Relaxed structures from a DFT study of interstitial Na at the perfect screw dislocation in ZnTe (F-43m)

They can include metastable forms and reference structures, such as a clean host or a free molecule. Learned potentials proposed many of the starting structures, and made any amorphous part.

The defect in the dipole's cell (NaTe288Zn288, charge -1), relaxed in r2SCAN:
577
Lattice="22.9788 -21.1906 2.1604 22.2197 21.1906 -2.162 0 0 17.2967" pbc="T T T"
Zn 32.451 11.058 -1.034
Te 14.902 10.064 -0.836
Te 29.93 10.235 -0.809
Zn 14.915 7.419 -0.736
Zn 17.399 10.958 -0.671
Zn 27.391 14.604 -0.671
Te 19.933 6.581 -0.56
Te 27.445 6.676 -0.615
Te 22.414 10.144 -0.598
Zn 24.907 11.051 -0.639
Te 17.395 13.603 -0.649
Te 24.897 13.702 -0.576
Zn 22.423 7.494 -0.539
Zn 19.88 14.515 -0.547
Zn 19.959 3.933 -0.382
Te 19.857 17.16 -0.392
Zn 22.331 18.083 -0.365
Te 22.243 20.725 -0.075
Zn 36.613 0.326 -0.026
Zn 43.966 0.428 -0.04
Zn 25.081 0.498 0.029
Te 15.202 -0.553 0.149
Zn 17.645 0.377 0.05
Zn 22.721 -3.103 0.338
Te 30.415 -0.436 0.342
Te 6.105 3.157 0.341
Te 27.793 -3.926 0.458
Zn 38.788 3.893 0.482
Zn 15.229 -3.169 0.557
Zn 30.317 -3.047 0.626
Zn 8.556 4.099 0.643
Te 36.319 2.96 0.674
Te 8.596 6.719 0.77
Te 32.826 -7.505 0.887
Zn 12.745 -6.662 0.963
Te 12.738 -4.031 0.969
Zn 33.725 7.484 0.961
Te 11.12 10.13 1.044
Zn 11.13 7.485 1.14
Te 33.712 10.142 1.083
Te 10.223 -7.481 1.246
Zn 35.351 -6.717 1.239
Te 35.353 -4.09 1.262
Zn 32.855 -0.374 1.274
Zn 31.188 4.034 1.304
Te 31.2 6.685 1.295
Zn 13.64 10.949 1.296
Te 13.689 2.943 1.418
Zn 28.665 11.102 1.374
Zn 7.658 -3.08 1.546
Te 16.169 6.525 1.465
Zn 26.177 7.542 1.548
Te 18.657 10.087 1.507
Te 26.171 10.193 1.512
Te 28.665 13.75 1.462
Zn 16.133 14.47 1.507
Zn 16.178 3.864 1.644
Te 23.686 6.634 1.632
Zn 18.663 7.436 1.583
Zn 21.149 10.998 1.566
Te 21.141 13.648 1.61
Zn 23.629 14.559 1.606
Te 5.145 -3.933 1.667
Zn 37.825 -3.201 1.658
Te 28.724 3.106 1.702
Te 21.233 3.06 1.814
Zn 23.708 3.989 1.809
Te 23.599 17.209 1.771
Te 7.413 -0.411 1.972
Te 37.819 -0.568 2.099
Zn 40.262 0.386 2.142
Zn 2.474 0.475 2.083
Te 18.897 -0.513 2.233
Te 26.332 -0.431 2.202
Zn 13.814 0.314 2.212
Zn 21.35 0.423 2.162
Zn 28.804 0.456 2.162
Zn 24.089 -17.2 2.449
Zn 9.678 0.694 2.444
Te 21.621 -18.127 2.459
Te 23.984 -3.982 2.525
Zn 18.965 -3.153 2.531
Zn 4.838 4.041 2.518
Te 24.064 -14.558 2.633
Zn 26.474 -3.073 2.559
Te 40.084 3.013 2.589
Zn 19.04 -13.74 2.706
Zn 26.546 -13.645 2.697
Zn 21.525 -10.184 2.723
Te 21.521 -7.537 2.694
Zn 24.011 -6.628 2.682
Te 16.489 -4.065 2.709
Te 16.551 -14.639 2.83
Te 19.035 -11.09 2.797
Te 26.544 -11.003 2.756
Te 29.038 -7.47 2.825
Zn 16.501 -6.703 2.822
Te 9.867 3.253 2.835
Zn 29.04 -10.109 2.895
Te 31.551 -4.014 2.87
Zn 35.057 3.897 2.946
Zn 14.006 -10.21 3.02
Zn 31.563 -6.654 3.025
Te 14.001 -7.565 3.088
Te 34.986 6.563 3.074
Zn 11.497 -3.086 3.163
Zn 32.446 11.046 3.286
Te 36.62 -7.606 3.423
Zn 34.061 -3.292 3.408
Te 11.637 -0.495 3.438
Te 12.397 6.573 3.361
Zn 8.96 -6.574 3.455
Te 32.454 3.271 3.52
Zn 12.443 3.922 3.47
Zn 29.928 7.568 3.472
Te 14.899 10.069 3.491
Te 29.928 10.215 3.5
Te 8.968 -3.915 3.634
Te 34.09 -0.629 3.575
Zn 14.914 7.423 3.591
Te 27.439 6.664 3.697
Te 22.414 10.14 3.729
Zn 17.397 10.96 3.656
Zn 24.907 11.048 3.687
Te 17.391 13.605 3.681
Te 24.898 13.699 3.75
Zn 27.391 14.605 3.654
Te 39.103 -4.083 3.808
Zn 27.456 4.014 3.848
Te 19.934 6.575 3.767
Zn 22.424 7.49 3.79
Zn 19.877 14.515 3.778
Zn 41.573 -3.153 3.947
Zn 3.862 -3.069 3.872
Te 17.483 2.998 3.867
Zn 19.961 3.927 3.948
Te 19.851 17.161 3.936
Te 24.971 3.105 3.981
Zn 22.326 18.083 3.96
Te 3.725 -0.424 4.207
Zn 6.161 0.542 4.194
Zn 32.084 0.814 4.176
Te 22.588 -0.472 4.35
Te 41.516 -0.515 4.263
Zn 36.527 0.392 4.279
Zn 43.964 0.425 4.28
Zn 25.043 0.468 4.309
Te 22.232 20.725 4.253
Zn 17.648 0.372 4.375
Te 15.203 -0.557 4.473
Te 29.909 -0.463 4.464
Te 25.354 -18.082 4.588
Zn 20.339 -17.256 4.659
Te 20.223 -4.032 4.706
Zn 22.701 -3.112 4.656
Te 6.106 3.156 4.667
Te 20.309 -14.609 4.845
Zn 22.793 -13.695 4.808
Te 27.737 -3.946 4.782
Zn 38.761 3.868 4.812
Te 27.812 -14.514 4.862
Te 22.788 -11.049 4.882
Zn 25.278 -10.14 4.91
Te 25.272 -7.494 4.863
Zn 20.248 -6.677 4.852
Zn 15.227 -3.174 4.88
Zn 30.261 -3.109 4.948
Zn 15.274 -13.761 5.031
Zn 17.763 -10.227 4.975
Te 17.76 -7.581 4.973
Zn 27.769 -6.593 4.957
Te 36.273 2.958 5.035
Zn 8.557 4.099 4.968
Zn 30.299 -13.614 5.069
Te 15.264 -11.108 5.149
Te 30.308 -10.982 5.083
Te 8.597 6.718 5.096
Te 32.833 -7.534 5.234
Zn 32.833 -10.172 5.331
Zn 12.741 -6.669 5.285
Te 12.737 -4.037 5.292
Zn 33.719 7.482 5.297
Te 11.123 10.128 5.378
Te 33.712 10.141 5.403
Zn 11.133 7.483 5.47
Te 10.22 -7.49 5.568
Zn 35.355 -6.723 5.553
Te 35.358 -4.099 5.589
Te 31.181 6.735 5.622
Zn 13.64 10.965 5.623
Te 13.691 2.942 5.743
Zn 28.668 11.093 5.689
Zn 31.154 4.114 5.765
Te 16.17 6.524 5.788
Te 18.658 10.086 5.831
Te 26.174 10.185 5.834
Te 28.666 13.744 5.782
Zn 16.127 14.491 5.832
Zn 7.66 -3.081 5.87
Zn 18.663 7.435 5.907
Zn 26.184 7.531 5.87
Zn 21.149 10.998 5.89
Te 21.142 13.648 5.933
Zn 23.629 14.562 5.928
Te 5.147 -3.933 5.991
Zn 37.834 -3.17 5.954
Te 28.685 3.148 6.032
Zn 16.179 3.863 5.969
Te 23.691 6.626 5.957
Te 21.242 3.057 6.143
Zn 23.724 3.977 6.137
Te 23.601 17.211 6.091
Te 7.419 -0.411 6.297
Te 37.777 -0.564 6.384
Zn 40.218 0.365 6.439
Zn 2.466 0.474 6.409
Te 26.221 -0.44 6.524
Zn 13.819 0.312 6.537
Zn 21.354 0.42 6.493
Zn 28.646 0.525 6.517
Te 18.899 -0.515 6.561
Te 21.614 -18.131 6.787
Zn 24.083 -17.203 6.775
Te 23.955 -3.993 6.847
Zn 9.683 0.695 6.768
Zn 4.838 4.044 6.842
Zn 18.962 -3.155 6.857
Zn 26.439 -3.075 6.892
Te 40.063 2.999 6.916
Te 24.062 -14.56 6.958
Zn 19.023 -13.754 7.03
Zn 26.545 -13.645 7.022
Zn 21.513 -10.195 7.047
Te 21.506 -7.548 7.018
Zn 23.994 -6.637 7.007
Te 16.487 -4.067 7.034
Te 19.023 -11.103 7.121
Te 26.546 -11.002 7.081
Te 29.043 -7.46 7.148
Zn 16.499 -6.705 7.147
Te 16.533 -14.659 7.156
Zn 29.043 -10.101 7.218
Te 31.577 -3.95 7.161
Te 9.869 3.253 7.16
Zn 14.004 -10.212 7.345
Zn 31.56 -6.591 7.332
Te 14 -7.567 7.411
Zn 34.9 3.911 7.363
Te 34.98 6.575 7.407
Zn 11.499 -3.089 7.486
Te 34.141 -0.492 7.475
Zn 32.45 11.053 7.609
Zn 34.096 -3.056 7.677
Te 12.399 6.572 7.688
Te 36.613 -7.587 7.752
Zn 8.96 -6.576 7.776
Te 11.641 -0.498 7.761
Te 32.41 3.132 7.809
Zn 12.445 3.922 7.795
Zn 29.924 7.596 7.816
Te 14.903 10.07 7.81
Te 29.928 10.236 7.828
Zn 14.916 7.424 7.912
Te 8.969 -3.917 7.957
Te 27.441 6.674 8.03
Zn 17.399 10.965 7.977
Zn 24.907 11.053 8.004
Te 17.392 13.611 7.998
Zn 27.392 14.604 7.974
Te 39.085 -4.061 8.13
Te 19.936 6.576 8.091
Zn 22.427 7.489 8.111
Te 22.416 10.14 8.052
Te 24.898 13.703 8.071
Zn 19.879 14.519 8.1
Zn 3.864 -3.068 8.195
Te 17.486 2.999 8.192
Zn 27.472 4.023 8.216
Zn 41.559 -3.148 8.272
Te 24.985 3.107 8.322
Zn 19.965 3.927 8.272
Te 19.855 17.164 8.253
Zn 22.33 18.084 8.28
Te 3.729 -0.422 8.527
Zn 6.165 0.544 8.515
Te 29.916 -0.474 8.598
Te 41.481 -0.509 8.58
Zn 36.301 0.295 8.644
Zn 43.937 0.423 8.604
Te 22.238 20.727 8.562
Te 22.583 -0.471 8.694
Zn 17.652 0.373 8.703
Zn 25.035 0.469 8.676
Te 15.207 -0.555 8.799
Te 25.353 -18.082 8.912
Zn 20.315 -17.264 8.983
Te 20.221 -4.032 9.034
Zn 22.698 -3.111 8.986
Zn 32.312 0.598 8.96
Te 6.108 3.158 8.989
Zn 22.785 -13.702 9.13
Te 27.704 -3.969 9.095
Zn 38.729 3.87 9.137
Te 20.301 -14.616 9.167
Te 27.814 -14.51 9.186
Te 22.781 -11.056 9.205
Zn 25.271 -10.148 9.233
Te 25.26 -7.505 9.184
Zn 20.247 -6.677 9.178
Zn 15.23 -3.171 9.206
Zn 30.195 -3.064 9.186
Zn 17.761 -10.227 9.301
Te 17.759 -7.581 9.298
Zn 27.754 -6.606 9.278
Zn 8.558 4.103 9.291
Zn 15.267 -13.762 9.359
Zn 30.301 -13.607 9.392
Te 30.311 -10.972 9.406
Te 36.251 2.957 9.365
Te 8.598 6.723 9.419
Te 15.264 -11.107 9.474
Te 32.827 -7.499 9.545
Zn 12.744 -6.665 9.608
Te 12.74 -4.033 9.616
Zn 33.724 7.507 9.622
Zn 32.832 -10.143 9.651
Te 11.122 10.139 9.696
Te 33.718 10.163 9.73
Zn 11.132 7.493 9.79
Te 10.223 -7.483 9.89
Zn 35.34 -6.662 9.87
Te 35.342 -4.028 9.869
Te 31.198 6.741 9.937
Zn 13.64 10.972 9.934
Zn 31.259 4.102 10.014
Zn 28.669 11.107 10.016
Te 13.692 2.944 10.067
Te 16.171 6.527 10.111
Te 28.668 13.755 10.107
Zn 16.127 14.496 10.148
Zn 7.66 -3.08 10.193
Zn 18.665 7.44 10.23
Zn 26.176 7.558 10.184
Te 18.658 10.091 10.154
Te 26.173 10.205 10.156
Zn 21.15 11.002 10.212
Te 5.147 -3.933 10.314
Zn 37.817 -3.155 10.294
Zn 16.18 3.866 10.292
Te 23.692 6.633 10.282
Te 21.141 13.652 10.257
Zn 23.629 14.561 10.253
Te 28.767 3.142 10.353
Te 23.598 17.212 10.417
Te 21.243 3.061 10.47
Zn 23.723 3.983 10.46
Te 7.417 -0.41 10.621
Te 37.734 -0.534 10.698
Zn 2.471 0.476 10.726
Zn 28.769 0.486 10.709
Zn 21.354 0.426 10.83
Zn 40.191 0.388 10.761
Te 18.902 -0.511 10.893
Te 26.298 -0.422 10.859
Zn 13.82 0.315 10.861
Te 21.609 -18.131 11.106
Zn 24.08 -17.203 11.096
Zn 9.681 0.696 11.092
Te 23.967 -3.984 11.173
Zn 18.969 -3.151 11.186
Zn 26.45 -3.057 11.21
Zn 32.659 0.806 11.232
Te 40.066 3.018 11.232
Zn 4.839 4.046 11.164
Te 24.061 -14.559 11.28
Zn 26.545 -13.641 11.346
Te 21.513 -7.542 11.343
Zn 24.002 -6.629 11.331
Zn 19.025 -13.751 11.353
Te 19.028 -11.098 11.444
Te 26.548 -10.999 11.404
Zn 21.517 -10.189 11.371
Te 16.493 -4.06 11.36
Te 31.553 -3.914 11.44
Te 16.536 -14.653 11.479
Zn 29.044 -10.094 11.542
Te 29.048 -7.454 11.467
Zn 16.504 -6.698 11.472
Te 9.869 3.255 11.483
Zn 31.559 -6.557 11.646
Zn 35.023 3.969 11.639
Zn 14.012 -10.2 11.669
Te 14.005 -7.556 11.736
Te 35.013 6.627 11.73
Zn 11.501 -3.085 11.81
Zn 32.454 11.065 11.934
Zn 34.09 -3.112 11.975
Te 12.398 6.576 12.008
Te 36.615 -7.581 12.053
Zn 8.963 -6.571 12.1
Te 11.642 -0.494 12.084
Zn 12.444 3.926 12.116
Zn 29.938 7.602 12.118
Te 14.898 10.078 12.13
Te 32.504 3.316 12.182
Zn 14.914 7.43 12.233
Te 29.933 10.244 12.151
Te 8.97 -3.912 12.281
Te 27.444 6.709 12.337
Zn 17.396 10.969 12.299
Zn 24.909 11.052 12.335
Te 17.387 13.615 12.32
Zn 27.393 14.604 12.302
Te 39.099 -4.055 12.445
Te 19.937 6.581 12.414
Zn 22.426 7.495 12.434
Te 22.416 10.144 12.376
Te 24.899 13.703 12.398
Zn 19.874 14.523 12.423
Zn 3.862 -3.069 12.519
Te 17.485 3.002 12.516
Zn 27.478 4.07 12.459
Zn 41.571 -3.141 12.588
Te 25.004 3.117 12.638
Zn 19.962 3.933 12.595
Te 19.848 17.17 12.58
Zn 22.325 18.087 12.606
Te 34.151 -0.666 12.752
Zn 6.16 0.543 12.839
Te 41.506 -0.499 12.874
Te 3.723 -0.423 12.851
Te 30.117 -0.395 12.879
Zn 43.959 0.431 12.912
Te 22.229 20.731 12.889
Te 22.612 -0.46 13.021
Zn 36.508 0.336 12.97
Zn 17.651 0.377 13.03
Zn 25.067 0.474 12.985
Te 15.207 -0.552 13.125
Te 25.354 -18.08 13.232
Zn 20.322 -17.256 13.302
Zn 22.719 -3.103 13.314
Te 6.106 3.158 13.312
Te 20.238 -4.02 13.361
Te 27.748 -3.938 13.409
Te 20.308 -14.607 13.49
Te 27.815 -14.508 13.509
Zn 22.792 -13.692 13.454
Te 22.791 -11.045 13.528
Te 25.278 -7.487 13.508
Zn 20.259 -6.665 13.503
Zn 15.232 -3.168 13.53
Zn 30.237 -3.006 13.506
Zn 38.77 3.891 13.463
Zn 17.777 -10.21 13.624
Zn 25.28 -10.133 13.556
Te 17.772 -7.566 13.622
Zn 27.775 -6.582 13.597
Zn 8.556 4.101 13.615
Zn 15.294 -13.728 13.68
Zn 30.302 -13.604 13.716
Te 30.312 -10.97 13.729
Te 36.303 2.972 13.678
Te 8.597 6.721 13.742
Te 15.281 -11.079 13.799
Te 32.833 -7.492 13.86
Zn 12.747 -6.659 13.933
Te 12.742 -4.028 13.941
Zn 33.747 7.526 13.945
Zn 32.83 -10.135 13.969
Te 11.121 10.135 14.014
Zn 11.131 7.49 14.113
Te 33.725 10.178 14.056
Te 10.225 -7.474 14.216
Zn 35.369 -6.719 14.207
Te 35.387 -4.108 14.196
Te 31.203 6.797 14.27
Zn 13.642 10.954 14.27
Zn 28.672 11.098 14.345
Te 13.689 2.945 14.389
Zn 31.304 4.19 14.412
Te 16.168 6.528 14.433
Te 28.668 13.748 14.434
Zn 7.66 -3.08 14.517
Zn 26.187 7.541 14.521
Te 18.656 10.091 14.475
Te 26.176 10.193 14.486
Zn 21.148 11.002 14.535
Zn 16.129 14.483 14.481
Te 5.147 -3.933 14.639
Zn 37.836 -3.172 14.617
Zn 28.576 0.707 14.573
Zn 16.176 3.868 14.614
Te 23.694 6.637 14.605
Zn 18.661 7.44 14.552
Te 21.14 13.652 14.579
Zn 23.628 14.563 14.577
Te 28.753 3.284 14.655
Te 23.599 17.213 14.739
Na 32.234 0.689 14.763
Te 21.244 3.064 14.789
Zn 23.722 3.991 14.767
Te 7.414 -0.411 14.944
Te 37.885 -0.543 15.032
Zn 40.307 0.399 15.089
Zn 2.465 0.475 15.052
Te 18.909 -0.506 15.214
Te 26.341 -0.421 15.203
Zn 13.814 0.315 15.184
Zn 21.364 0.43 15.152
Te 21.618 -18.124 15.425
Zn 24.087 -17.197 15.418
Zn 9.677 0.696 15.416
Te 24.002 -3.965 15.501
Zn 18.972 -3.146 15.508
Zn 26.509 -3.082 15.544
Zn 4.838 4.044 15.488
Te 24.067 -14.553 15.603
Te 40.1 3.025 15.556
Zn 19.04 -13.737 15.678
Zn 26.549 -13.636 15.669
Te 26.553 -10.992 15.727
Zn 21.528 -10.178 15.695
Te 21.528 -7.529 15.667
Zn 24.018 -6.616 15.656
Te 16.496 -4.055 15.684
Te 16.553 -14.635 15.803
Te 19.039 -11.085 15.769
Te 29.058 -7.444 15.789
Zn 16.51 -6.693 15.796
Te 31.579 -3.902 15.785
Te 9.867 3.254 15.807
Zn 29.049 -10.087 15.865
Zn 14.02 -10.189 15.994
Zn 31.57 -6.548 15.96
Zn 34.979 3.944 15.951
Te 35.011 6.604 16.05
Te 14.01 -7.548 16.061
Zn 11.498 -3.085 16.135
Zn 34.148 -3.182 16.304
Te 12.397 6.572 16.331
Te 36.619 -7.602 16.404
Zn 8.962 -6.572 16.427
Te 11.637 -0.494 16.409
Zn 12.442 3.923 16.441
Te 34.317 -0.591 16.538
Te 32.498 3.168 16.467
Zn 29.934 7.593 16.476
Te 8.968 -3.913 16.606
Te 39.094 -4.067 16.785
Zn 3.863 -3.068 16.843
Te 17.481 3.003 16.837
Zn 41.567 -3.147 16.924
Zn 27.455 4.023 16.853
Te 24.977 3.121 16.96
Te 41.515 -0.506 17.241
Te 3.724 -0.422 17.174
Zn 6.16 0.543 17.163
Te 22.626 -0.46 17.336
Te 25.353 -18.08 17.557
Zn 20.348 -17.243 17.628
Te 20.24 -4.02 17.681
Te 20.319 -14.598 17.815
Te 27.814 -14.51 17.832
Zn 22.801 -13.685 17.778
Te 25.289 -7.48 17.833
Zn 20.261 -6.666 17.825
Te 22.797 -11.039 17.853
Zn 17.776 -10.213 17.948
Zn 25.287 -10.127 17.88
Te 17.772 -7.568 17.946
Zn 27.788 -6.574 17.92
Zn 15.291 -13.736 18.002
Zn 30.301 -13.608 18.039
Te 15.278 -11.086 18.122
Te 30.31 -10.973 18.053
Zn 32.832 -10.148 18.291
